Simulation summary

Formula; Space group; Functional; Result
V2FePd5; Pbam; r²SCAN; "V_zz(V) -1.25 ×10²¹ V/m²; η of the EFG at V 0.60; size of the V NMR quadrupolar coupling C_Q 1.58 MHz; highest ν_NQR(V) 0.325 MHz; V_zz(Fe) 1.19 ×10²¹ V/m²; η of the EFG at Fe 0.09"
Co2Ni8Pt; C2/m; r²SCAN; "modulus of rigidity (G) 101 GPa; Young's modulus (Y) 263 GPa; ν 0.30; density ρ 10.7 g/cm³; modulus of hydrostatic compression 224 GPa; A_U 1.1"
ordered SrGa1.5Al2.5; P-4m2; r²SCAN; "bare intraband plasma frequency ħω_p 4.24 eV; minimum Drude plasma frequency over polarization directions 2.07 eV; lowest plasmon energy ħω_pl 12.96 eV; solar absorptance α_s (opaque) 40 %; daylight transmission at 10 nm thickness 13 %; spectral width of the hyperbolic regime 0.26 eV"
Ba4PtSBr2; P2/m; r2SCAN+rVV10; "ρ × λ (worst axis) 337 ×10⁻¹⁶ Ω m²; spin polarisation of the current 38 %"